First-principles data

compound & system & theory & remark & ⁷¹Ga quadrupolar coupling constant C_Q [MHz] & quadrupole asymmetry parameter η \\
\hline
amorphous In-Ga oxide (In:Ga = 1:5) & Ga atom (bonded to 4 O; 3.49 Å from the defect) at interstitial H (charge -1; as a hydroxyl; nearest metals Ga at 2.4 Å, In at 2.6 Å, Ga at 2.6 Å, Ga at 2.9 Å and In at 3.2 Å) & r2SCAN & such values missed their lab check; a learned potential made the glass; metals trap two of the electrons, and in HSE06 such forms are almost never as stable as charge +1; includes a lasting rearrangement of the glass; the sign means little, as η is near 1 & 11.9 & 0.95 \\
non-crystalline In-Ga oxide of metal composition In:Ga = 1:2 & Ga atom (bonded to 4 O; 3.52 Å from the defect) at an O vacancy (charge 0; the missing O was bonded to 2 In and 1 Ga; nearest metals In at 1.6 Å, Ga at 1.8 Å, In at 2.7 Å, Ga at 3.0 Å and Ga at 3.3 Å) & r2SCAN & such values missed their lab check; a learned potential made the glass & 15.5 & 0.49 \\